DFT results

Formula, Symmetry, Case, Method, Remark, Result
Cs2O(11-20) slab, #166, 8.5 Å film, r2SCAN meta-GGA, -, ionization energy 1.90 eV
monoclinic InSe, C2/m, -, PBE+D3(BJ), -, volume 25.7 Å³/atom
ordered Ta0.5Nb0.5N(100) slab, #44, 4.4 Å film, rev-vdW-DF2, -, density of states within about 0.2 eV of the Fermi level 0.817 states/eV per atom
ZnMg2S3, #71, "Au on the Zn site, 1 in 5", DFT (PBEsol), doubtful, net spin moment of the cell 0.094 μB; largest spin moment on one atom 0.028 μB
Ta7HfC5, #160, -, DFT (PBE), doubtful: it includes the strain energy of another functional's geometry, energy of mixing from Hf8C5 and Ta8C5 in the R-3m structure -9.373 meV/atom
Ba2HfTaO6, P4/mmm, "N substituting for O (next to 2 Ta), 16.7% N", DFT (PBE), -, lattice constant a 4.188 Å; lattice constant c 8.285 Å; mean distance from the doped site to its 2 nearest neighbours 2.115 Å; change in volume per atom 1.168 %
ordered Sn0.5Si0.5O2, #7, -, DFT (PBEsol), -, volume 15.7 Å³/atom
GaAl2ScO6, #146, -, SevenNet-0 (machine-learned potential), -, shear modulus (Hill average) 94.60 GPa; Young's modulus (Hill average) 246.0 GPa; elastic constant C11 356.9 GPa; elastic constant C12 160.8 GPa; elastic constant C13 121.8 GPa; elastic constant C33 330.1 GPa
β-CsCl(110) slab, -, 7.5 Å film, DFT (PBE), -, electron affinity 1.44 eV
antifluorite Ir2P(111) slab, -, 9.7 Å film, PET-OMat-S (machine-learned potential), -, surface energy 1.92 J/m2
AgCuBr2, P3m1, "(11-20) surface, 4.2 Å film", PET-OMat-S (machine-learned potential), -, surface energy 0.06 J/m2
ordered NbWS2.5Se1.5, #156, "neutral S-on-W antisite defect (next to 3 S and 3 Se), 36-atom cell", PBE+D3(BJ), -, mean outward shift of the defect site's first shell of neighbours 0.132 Å; largest shift of a host atom 0.189 Å